DFT results

crystal & symmetry & system & theory & remark & result \\
\hline
HfNi$_2$Si$_2$ & I4/mmm & - & RPBE & doubtful: it includes the strain energy of another functional's geometry & energy of formation -0.73 eV per atom \\
ordered Mg$_{0.5}$Zn$_{0.5}$Se & P3m1 & - & DFT (PBEsol) & - & calculated band gap 1.57 eV \\
HfZrTiGeO$_8$ & I-4 & neutral Li interstitial, periodic cell with 24 atoms & DFT (PBEsol) & doubtful & net spin moment of the cell 0.999 μB; largest spin moment on one atom 0.385 μB \\
cadmium stannate (Cd$_2$SnO$_4$) & - & (010) thin film, approximately 10 Å thick, with Zn on the outermost Cd sites & PBEsol+U & - & ionization potential 6.78 eV \\
LiCuIn2Te4 & I-4 & under +2% of biaxial strain in the (001) plane & HSE06 hybrid DFT & - & calculated widest gap near the Fermi level 1.453 eV; calculated gap between filled and empty levels 1.453 eV \\
YGaAl$_2$O$_6$ & R3 & - & DFT-LDA & - & hole mass (harmonic mean over directions) 2.051 m_e \\
FeCo2NiB2 & Fmm2 & - & DFT (PBEsol) & - & energy of formation -0.29 eV per atom \\
Ta2NbSi6 & C222 & (001) surface, 13.2 Å film & rev-vdW-DF2 & doubtful: it includes the strain energy of another functional's geometry & surface energy 2.70 J/m² \\
TiMoS2Se2 & P3m1 & Sb substituting for Se (next to 3 Ti), 1 in 8 & r2SCAN+D3(BJ) & - & substitution energy 1.79 eV \\
palladium (Pd) & - & Pt at a substitutional site, 1 of 27 replaced & optB88-vdW & doubtful & density of states within about 0.4 eV of the Fermi level 1.559 states/eV per atom \\
indium sulfide (In$_2$S$_3$) & R-3c & (10-11) facet, 11.0 Å thin film & PW91 & doubtful: it includes the strain energy of another functional's geometry & surface energy 0.30 J/m² \\
HfZr$_2$CN$_2$ & Imm2 & - & DFT (PBE) & - & density of states within about 0.4 eV of the Fermi level 0.279 states/eV per atom \\